ScZn12 (I4/mmm), (100) surface by DFT-r2SCAN -> surface formation energy 1.1 J/m²